{"formula": "gas-phase dissociative ionization e⁻ + Cu(OtBu) → Cu + OtBu⁺ (rearranged) + 2 e⁻", "xc": "CCSD(T)//ωB97X-D3(BJ)", "remark": "not checked against measurements", "thermodynamic energy threshold E_thr at 0 K [eV]": 8.86}
{"formula": "the gas-phase dissociative electron attachment e⁻ + ZrH(vinyl)3 → ZrH(vinyl)2 + C2H3⁻", "xc": "B2GP-PLYP-D3(BJ)//ωB97X-D3(BJ)", "remark": "not checked against measurements", "thermodynamic energy threshold E_thr at 0 K [eV]": 2.92}
{"formula": "loss of H⁻ from MnH(CO)₄ on gas-phase electron attachment to leave neutral Mn(CO)₄", "xc": "CCSD(T)//ωB97X-D3(BJ)", "remark": "not checked against measurements; some of this molecule's thresholds have a large triples correction; a ground state's spin is unsure", "thermodynamic energy threshold E_thr at 0 K [eV]": 2.27}
{"formula": "gas-phase dissociative ionization e⁻ + Hf(NMe2)2(OEt) → Hf(NMe2)(OEt) + NMe2⁺ (rearranged) + 2 e⁻", "xc": "r²SCAN-D4//ωB97X-D3(BJ)", "remark": "not checked against measurements", "thermodynamic energy threshold E_thr at 0 K [eV]": 9.95}